DFT results

aqueous-phase [Ba(H2PO4)(H2O)7]+, dodecahedral, singlet, ligand bound by 1 phosphoryl O, protonated at phosphoryl O ×2; ligand, in any protonation state: phosphate by B3LYP-D4/C-PCM with 12 explicit outer waters => mean barium–phosphoryl oxygen bond length 2.706 Å, average Ba–OH₂ bond length 2.874 Å, number of solute–outer water hydrogen bonds with the solute as donor 12, number of hydrogen bonds accepted from outer-sphere water molecules 7
alpha-Al2O3 [R-3c], Y on Al's site next to Zr on Al's site, charge -1, spin 1, about C1 symmetry, nucleus: Y with 6 O at 2.10 to 2.30 Å, part of the defect, 2.7 Å from the atom with the most spin by DD-PBE0 on HSE06 geometries (remark: hardly checked against measurements for such a metal; the orbital term is left out, and may be large; the isotropic part lacks core polarization) => ⁸⁹Y isotropic hyperfine coupling constant -10.9 MHz, ⁸⁹Y dipolar hyperfine coupling constant T (A∥ = A_iso + 2T) -2.93 MHz